r2SCAN on HSE06 geometries gives a Re(Ti) center in rutile (TiO₂) (charge 0, spin 3/2, about D2h symmetry, nucleus: Ti with 6 O at 1.93 to 1.99 Å, 3.57 Å from the atom with the most spin, mean of 4 alike) (remark: not checked against measurements) a quadrupole coupling constant eQV_zz/h for titanium-47 of -14.5 MHz.
RPBE on rescaled r2SCAN geometries gives one S atom captured by the Ni monovacancy in Ni₃Al (Pm3̄m, cubic) (S next to 8 Ni and 4 Al, including the vacancy's formation, S taken from H2S with release of H2, removed Ni referred to the pure element) (remark: not checked against measurements; run without spin, though r2SCAN would give the crystal moments) a solution energy E_sol excluding zero-point energy of 0.80 eV and a solution energy including r2SCAN zero-point energy of 0.70 eV.
rev-vdW-DF2 predicts that Al(CH₃)₃ adsorbed on the mixed aluminum/rhodium-terminated (110) face of RhAl already covered with 11.9 fluorine atoms per square nanometer (1.01 nm² cell) (remark: the surface itself rearranges; the layer rearranges into a lower form than its reference; an adsorbed state may be short-lived; it may split as it lands; the layer has a lower arrangement that the search missed; may include a further rebuilding of the surface) has a Bader charge on the adsorbate (net) of 1.06 e and an upper end of the adsorbate's harmonic vibrational spectrum of 3021 cm⁻¹.
r²SCAN predicts that an O vacancy with added H near the interface of amorphous HfO2 on amorphous Al2O3 (5.0 Å into the amorphous Al2O3 from interface 1) (remark: one site in one model; the passivant doesn't stay bonded at the defect; its depth differs with its charge; this method missed its lab check) has a r(O-H) at charge +3 of 0.974 Å, an oxygen–hydrogen harmonic stretching wavenumber, charge state +3 of 3596 cm⁻¹, an anharmonically corrected O-H stretching frequency, q = +3 of 3394 cm⁻¹, a harmonic ω(O-D) at charge state +3 of 2618 cm⁻¹ and an anharmonic ν(O-D), q = +3 of 2511 cm⁻¹.
HSE06 on r2SCAN geometries predicts that an O atom (neighbours Ga at 1.85 Å (which has 3 O), Ga at 1.92 Å (5 O), In at 2.30 Å (5 O); 2.5 Å from the defect) at an O vacancy with one H 2.3 Å away (charge 0; as H on metal; the missing O was bonded to 2 In and 1 Ga; the metals nearest to the vacant site are Ga at 1.7 Å, In at 1.8 Å, In at 2.5 Å, Ga at 2.9 Å and Zn at 3.1 Å) in amorphous oxide with a metal composition of In:Ga:Zn = 2:3:1 (remark: a learned potential made the glass; this form is never the stable one in HSE06) has an integrated s spin density within the atom's PAW sphere of 0.004 electrons and a l = 1 projected spin population in the atom's PAW augmentation sphere of 0.030 electrons.
LAK with a full core hole on r2SCAN geometries predicts that the mean spectrum of 8 random O atoms in amorphous oxide with a metal composition of In:Ga:Zn = 1:1:2 (defect-free, quenched sample 6, 1 eV broadening, energy scale calibrated to ZnO's measured peak) (remark: not checked against measurements; a learned potential made the glass) has a σ_abs at the only O K-edge peak of 0.94 Mb.
DD-RSH-CAM gives Rh on Zr's site in HfZrO4 (Cmmm) a luminescence band width at room temperature for capture of an electron by the defect with charge 0 of 0.69 eV.
BEEF-vdW on rev-vdW-DF2 geometries gives an ordered monolayer of the carboxylic acid C7H6O2 (R-COOH → RCOO* + ½ H2, R = phenyl) on (0001) face of bare titanium (3.85 molecules per nm², 2 per cell) (remark: not checked against measurements; r2SCAN+rVV10's magnetism here may be an artefact) a work function Φ of the uncoated substrate of 4.53 eV.
RPBE-D3//r2SCAN+rVV10 predicts that SiMe4 adsorbed on Si0.5Ge0.5(100), with OH on each dimer's Si and H on its Ge, on alternate sides of the row (coverage 0.82 per nm², intact) (remark: not checked against measurements; one random arrangement of the alloy) has an adsorption energy (negative if bound) of -0.43 eV.
rev-vdW-DF2 predicts that AlI3 adsorbed on Al-terminated Al3Ti(110) precovered with 8.6 Br per nm² (1.4 nm² cell) (remark: the surface itself rearranges; the layer rearranges into a lower form than its reference; an adsorbed state may be short-lived; it may split as it lands; the layer has a lower arrangement that the search missed; may include a further rebuilding of the surface) has a Bader charge on the adsorbate (net) of 0.03 e, a ΔWF on adsorption of 0.81 eV and an upper end of the adsorbate's harmonic vibrational spectrum of 379 cm⁻¹.
TASK on r2SCAN geometries predicts that P63mc 4H-SiC with 6.25% Se occupancy of the C sublattice (3.0×10²¹ cm⁻³) (periodic array of neutral dopants, site beside 4 Si (hexagonal), at the undoped r2SCAN lattice, site symmetry 3m, no spin-orbit coupling) (remark: not checked against measurements; the structure may be peculiar to so small a cell; another form is close in energy, and other methods may prefer it; the conduction band edge is ill-defined) has a shift of the lowest split CBM level upon doping of -2.885 eV, a spectral weight (split conduction band edge, lowest level) of 11 %, an energy of the second-lowest split conduction-band-edge level in the doped crystal relative to the undoped edge of -0.344 eV, a spectral weight of the second-lowest sublevel of the split CBM of 16 %, a shift ΔE of the third-lowest CBM-derived level upon doping of -0.047 eV and a percentage spectral weight of the third-lowest split CBM level of 44 %.
G0W0@ωB97X-D3(BJ)//ωB97X-D3(BJ) gives gaseous AsCl2(OtBu) (name: (tert-butoxy)dichloroarsine) a binding energy of occupied level 7, counted from the highest, with levels of like energy grouped of 12.8 eV, a binding energy of occupied level 8, counted from the highest, with levels of like energy grouped of 12.8 eV, a binding energy of occupied level 9, counted from the highest, with levels of like energy grouped of 13.1 eV, a binding energy of occupied level 10, counted from the highest, with levels of like energy grouped of 13.5 eV, a binding energy of occupied level 11, counted from the highest, with levels of like energy grouped of 14.0 eV and a binding energy of occupied level 12, counted from the highest, with levels of like energy grouped of 14.5 eV.
r2SCAN on HSE06 geometries predicts that the (Ge(Al) + C(O)) complex in sapphire (Al₂O₃) (charge 0, spin 1/2, about C1 symmetry, nucleus: Al with 5 O at 1.88 to 2.03 Å and 1 C at 1.91 Å, 1.91 Å from the atom with the most spin) (remark: the isotropic part lacks core polarization) has an isotropic hyperfine parameter a for ²⁷Al of -28.0 MHz and a ²⁷Al dipolar hyperfine coupling b (A∥ = a_iso + 2b) of 2.01 MHz.
optB86b-vdW on r2SCAN geometries predicts that a Pd(Ti) center in TiTaN₂ (I4₁/amd, tetragonal) (an ordered alloy) (remark: not checked against measurements) has a defect formation energy of dissolved Pd, chemical potentials fixed by bulk Pd and bulk Ti of 5.14 eV.
optB88-vdW on rev-vdW-DF2 geometries gives an ordered monolayer of the alkyne C10H18 (R-C≡CH → RCC* + ½ H2, R = octyl) on (111) face of bare rhodium (5.36 molecules per nm², 1 per cell) (remark: this kind of calculation missed its lab check; such changes were mostly too negative; noisy by about 0.05 eV) an overlayer-induced change in work function ΔW of -1.51 eV.
HSE06 on r2SCAN geometries predicts that an H atom (of a hydroxyl; nearest O at 0.974 and 1.87 Å; its O has In at 2.19 Å (which has 6 O), In at 2.20 Å (6 O), In at 2.34 Å (4 O)) at interstitial H (charge -1; as a hydroxyl; nearest metals In at 2.5 Å, Ga at 2.6 Å, In at 2.6 Å, In at 2.7 Å and In at 3.3 Å) in amorphous oxide of In and Ga in the atomic ratio 2:1 (remark: such values missed their lab check, which had only other elements; a learned potential made the glass; metals trap two of the electrons, and in HSE06 such forms are almost never as stable as charge +1) has a C_Q (e²qQ/h) of ²H of 0.272 MHz and an asymmetry parameter of the nuclear quadrupole interaction of 0.04.
r²SCAN predicts that B substituting for Si at the Σ9 (221)[1-10] symmetric tilt grain boundary in fluorite CoSi2 (2.36 solute atoms per nm²) has a minimum B-Co distance of 2.02 Å, a minimum B-Si distance of 2.11 Å, a net Bader charge of the B solute atom of -0.61 e and an increase in normal expansion over the pure, solute-free grain boundary of -0.12 Å.
ωB97M-V/SMD//B3LYP-D4 gives the first transition state in the aqueous cleavage of the Ge-Ge bond of Ge(GeH3)(OH)2-GeH3 (a cluster model of germanium) by HF (6 further explicit waters, etchant at 1 mol/L, associative path; at this point: Ge-F forms) a Wiberg bond order (WBO) of the germanium–germanium bond to the leaving group of 0.94, an intrinsic atomic orbital (IAO) charge on the Ge center of 0.91 e, an IAO partial charge of the leaving germanium atom of 0.28 e and a Ge-F Wiberg bond order (forming bond) of 0.12.
PBEsol on HSE06 geometries gives the (Cd(Ga) + B(Ga)) complex in GaN (charge 0, spin 1/2, about C1 symmetry, nucleus: Ga with 4 N at 1.91 to 2.04 Å, 2.04 Å from the atom with the most spin) (remark: the isotropic part lacks core polarization) a Fermi contact term for ⁶⁹Ga of -49.6 MHz and an anisotropic part (A∥ − a_iso)/2 of the ⁶⁹Ga hyperfine interaction of -1.54 MHz.
r2SCAN+rVV10 predicts that the reaction Si-H + H2S → Si-SH + H2 of one molecule with one Si-H bond in hydrogenated amorphous silicon, with 10% H (modelled as H12Si108) (at one 1.49 Å bond picked as typical, with the attacked Si bonded to 2 H and 2 Si, and the leaving H to 1 Si) (remark: not checked against measurements; a learned potential made the glass; some cells of the glass have a lower form) has an energy of the pre-reaction complex relative to the gas-phase molecule and the bare glass of 0.20 eV.
LAK ΔSCF on r2SCAN geometries gives a Si atom (bonded to 3 O at 1.66 to 1.69 Å and 1 Ti at 2.87 Å; 1.1 Å from the defect's centre; 3.0 Å into the amorphous SiO2 from the electrode's outer plane) at an O vacancy (2.0 Å into the amorphous SiO2 from the electrode's outer plane) in a stack of HfO₂/SiO₂ (both amorphous) between (001)-oriented TiN electrodes with O added at an areal density of 1.7 nm⁻² (remark: atoms' shifts narrowly missed their lab check; one small model of the interface; the stack has a lower, rebuilt form; the oxide's binding energies are probably too high) a Fermi-level-referenced Si 2p binding energy (calibrated with one measured line) of 101.36 eV.
r2SCAN+rVV10 predicts that polar orthorhombic Hf₀.₅Zr₀.₅O₂ (space group Pca2_1) with 3.12% of the cations replaced by Sc and 1.56% of the anions replaced by F (stress-free, one quasi-random Zr16Hf15ScO63F cell) has an average Bader charge of Sc of 2.14 e, an average Bader charge of Hf of 2.73 e, an average Bader charge of Zr of 2.69 e, an average Bader charge of O of -1.36 e and an average Bader charge of F of -0.82 e.
r²SCAN gives wurtzite GaN co-doped with Zn (8.33% of cation sites) and Hf (8.33% of cation sites) ((0001) film at 0% biaxial strain, one quasi-random Ga40Zn4Hf4N48 cell, uniform polarization reversal through the layered hexagonal structure) (remark: not checked against measurements) an energy barrier for polarization reversal of 446.8 meV per formula unit, an energy of the switched state relative to the initial state, with the dopant sites unchanged of 1.1 meV per formula unit and a spontaneous polarisation along c, taken as half the switched charge of 127.1 μC/cm2.
PBEsol on rescaled r2SCAN geometries predicts that a freestanding 0.58-nm-diameter nanowire oriented along the [21̄1̄0] direction of Pt₂Al₃ (P3̄m1, trigonal) (7 atoms per repeat, as Al4Pt3) (remark: this method missed its lab check on elements' work functions) has a workfunction ϕ of 4.46 eV.